First-principles data

When monoclinic InSr$_2$SbO$_6$ [C2/m] is calculated with HSE (remark: doubtful), the hole mass (harmonic mean over directions) is 1.697 m_e. When ZrTi2Pt3GeSi2 [Cm] is calculated with HSE12s, the volume is 17.5 Å³/atom. When MgSnO3 [Pnma] is calculated with LDA+U, the theoretical smallest direct gap is 2.279 eV. When chalcopyrite lithium gallium selenide is calculated with HSE, the elastic constant C33 is 56.99 GPa, the elastic constant C44 is 29.75 GPa, the highest zone-centre vibration of the computed cell is 337.7 cm⁻¹, the Poisson's ratio (Hill average) is 0.285, the longitudinal speed of sound in a polycrystal is 3.974 km/s and the transverse speed of sound in a polycrystal is 2.180 km/s.